First-principles data

Crystal, Symmetry, Case, Method, Remark, Result
BaGaTaO5, "C2/c, #15", -, HSE12, -, theoretical minimum vertical band gap 5.627 eV; direction-averaged hole mass mh (harmonic mean) 2.750 m_e
chalcopyrite CuGaS2, I-42d, "Zn substituting for Ga, 1 in 8", SevenNet-l3i5 (machine-learned potential), -, substitution energy E_sub 0.13 eV
ordered Sr0.8Ca0.2O, "I4/m, #87", "(001)-oriented surface, 5.1 Å film", WC, -, IP 2.99 eV
MnCu4S5, "I-4, #82", "(100)-oriented surface, 12.1 Å film", DFT-PBEsol, -, D(E) averaged from about 0.2 eV below to about 0.2 eV above EF 0.430 states/eV per atom; near-EF spin polarization 42.65 %; maximum spin magnetic moment on a single atom 1.817 μB
Nb5Mo4Cu, "P4/mmm, #123", "(110)-oriented surface, 9.1 Å film", DFT (r2SCAN), -, vacuum work function 4.51 eV
ZnInGeAs3, "Cm, #8", "(010)-oriented surface, 8.2 Å film", DFT (r2SCAN), -, EA 4.41 eV
IrIn2, "Fm-3m, #225", "(110)-oriented surface, 4.5 Å film", DFT (r2SCAN), -, average nearest-neighbor distance 2.645 Å; slab thickness between the outermost nuclei 2.341 Å; smallest interatomic separation 2.645 Å
Cs3TaO4, "I-42m, #121", -, hybrid DFT (HSE06), -, average volume per atom 27.9 Å^3/atom
Mg3Ga2GeO8, "Cm, #8", "neutral vacant oxygen site (VO) (site 1 of 8), 28-atom cell, from the pure elements", r²SCAN+rVV10, -, formation energy E_f 4.96 eV
Mg3Nb6O11, "P-3m1, #164", "phosphorus atom occupying an oxygen lattice site (PO) (next to 1 Mg and 3 Nb), 1 in 22", MS0, doubtful: it includes the strain energy of another functional's geometry, substitution energy E_sub 5.75 eV
Sr2CaBN3, "P4/mmm, #123", "(110)-oriented surface, 7.8 Å film", hybrid DFT (HSE06), -, IP 3.20 eV
LaCu4P3, P4/mmm, -, HISS, -, D(E) averaged from about 0.4 eV below to about 0.4 eV above EF 0.264 states/eV per atom
Sc3Cu, "Pnma, #62", "(100)-oriented surface, 9.2 Å film", hybrid DFT (HSE06), -, vacuum work function 2.71 eV
PtNb2S6, "C2/m, #12", -, r²SCAN+D3(BJ), -, mean interlayer distance 5.826 Å
V3Co7, "C2/m, #12", "(100)-oriented surface, 18.6 Å film", r²SCAN+rVV10, "doubtful: the cells may be in different spin or electronic states, so their differences needn't come from the stated change", D(E) averaged from about 0.2 eV below to about 0.2 eV above EF 0.900 states/eV per atom
Sc2SbSe, "P-6m2, #187", "(11-20)-oriented surface, 9.8 Å film", rev-vdW-DF2, -, D(E) averaged from about 0.2 eV below to about 0.2 eV above EF 0.534 states/eV per atom
Ca3Bi3As2PSeS2, "P1, #1", -, MACE-MPA-0 (machine-learned potential), -, incompressibility 49 GPa
Mg2AgGaS4, "I-42m, #121", "(100)-oriented surface, 8.5 Å film", DFT (r2SCAN), -, EA 4.53 eV
BaGaBO3F2, "P63/m, #176", "cadmium atom occupying a gallium lattice site (CdGa), 1 in 6", vdW-DF-C09, doubtful: it includes the strain energy of another functional's geometry, substitution energy E_sub 4.35 eV
Au2Cu2Sn3Bi, P3m1, -, DFT-PBEsol, -, D(E) averaged from about 0.2 eV below to about 0.2 eV above EF 0.402 states/eV per atom; Voigt–Reuss–Hill shear modulus 28.26 GPa; Young's modulus (Voigt–Reuss–Hill average) 76.66 GPa; elastic modulus C11 116.0 GPa; elastic modulus C12 79.88 GPa; elastic modulus C13 62.67 GPa
Ru9Ir5, "P3m1, #156", -, DFT (r2SCAN), -, lattice parameter a 2.715 Å; c-axis length 30.18 Å
In5As2Sb3, Cm, -, r²SCAN+SOC, doubtful: it includes the strain energy of another functional's geometry, heat of formation -0.29 eV/atom
La2AuGa7, "P-4m2, #115", "neutral lanthanum interstitial (La_i), 30-atom cell", DFT (r2SCAN), -, maximum host-atom displacement Δr_max 1.689 Å
ThSiSe, "I4/mmm, #139", "indium atom occupying a silicon lattice site (InSi), 1 in 10", PET-OMat-S (machine-learned potential), -, substitution energy E_sub 0.64 eV